Simulation summary

HSE06 ΔSCF gives a Si atom (bonded to 3 O at 1.62 to 1.64 Å and 1 Si at 2.53 Å; 1.2 Å from the defect's centre; 3.2 Å into the amorphous SiO2 from the interface) at an O vacancy (charge 0; 2.5 Å into the amorphous SiO2 from the interface) in a stack of SiO2 on Si(001) (model 2) (remark: atoms' shifts narrowly missed their lab check; one small model of the interface; the frozen core made Si's shifts 12% too large in test molecules; includes this model's interface dipole) a Si 2p CLS vs. the average BE inside defect-free Si of 3.33 eV.